With HSEsol, we obtain for InLaOY2 [P4/mmm, No. 123] a density of states within about 0.4 eV of the Fermi energy of 0.566 states/eV per atom.